First-principles data

## Ge (Fd-3m), Lomer edge dislocation with an Cu interstitial, Burgers vector 1/2⟨110⟩, line along ⟨110⟩, glide plane (001), core structure: 5/7 ring, one defect per 16.1 Å of line
HSE06 on r²SCAN geometries results
remark: the same calculation in r2SCAN missed its lab check in Si; an electronic state is unsure; the crystal between the cell's cores is strongly sheared
dislocation binding energy of the defect with charge +1, positive if attractive: 0.37 eV